4H-CSi, under 6 GPa / HSE / calculated bandgap energy 3.2 eV [experiment: CSi (4H, P63mc) at ambient pressure: band gap = 3.26 eV (indirect)]